Computed values

1. GaAs (space group F-43m), As vacancy at the As core of the Lomer edge dislocation, Burgers vector 1/2⟨110⟩, line along ⟨110⟩, glide plane (001), core structure: 5/7 ring, one defect per 16.0 Å of line: HSE06 on r2SCAN geometries (remark: the same calculation in r2SCAN missed its lab check in Si; includes the potential of a charged line, which depends on the cell; the crystal between the cell's cores is strongly sheared) segregation energy to the dislocation with EF at VBM + 0.28 eV, sign chosen so that positive means attraction 1.39 eV, segregation energy to the dislocation with EF at VBM + 0.69 eV, sign chosen so that positive means attraction 1.72 eV
2. carborundum (SiC) (space group F-43m, cubic), P replacing C at a full screw dislocation, Burgers vector 1/2⟨110⟩, line along ⟨110⟩, core structure: glide set, reconstructed with a double period, one defect per 12.3 Å of line: HSE06 on r2SCAN geometries (remark: the same calculation in r2SCAN missed its lab check in Si) segregation energy to the dislocation with EF at VBM + 0.49 eV, sign chosen so that positive means attraction 1.40 eV, segregation energy to the dislocation with EF at VBM + 2.23 eV, sign chosen so that positive means attraction 1.40 eV
3. GaP (space group F-43m), Si on Ga's site at the P core of the 90° Shockley partial, Burgers vector 1/6⟨112⟩, line along ⟨110⟩, glide plane (111), core structure: glide set, with the double-period reconstruction, one defect per 15.4 Å of line: r2SCAN (remark: this method missed its lab check in Si; includes the potential of a charged line, which depends on the cell) defect–dislocation binding energy at midgap EF, q = -1 at the core and q = +1 in the bulk, positive for attraction 0.40 eV, Eb to the dislocation (q = +1, Eb > 0 attractive) 0.05 eV
4. elemental silicon (Si) (space group Fd-3m, cubic), interstitial Ca at the full screw dislocation core, Burgers vector 1/2⟨110⟩, line along ⟨110⟩, core structure: glide set, reconstructed with a double period, one defect per 15.4 Å of line: dielectric-dependent r2SCAN hybrid on r2SCAN geometries (remark: the same calculation in r2SCAN missed its lab check) defect–dislocation binding energy at midgap EF, q = +1 at the core and q = +2 in the bulk, positive for attraction 2.27 eV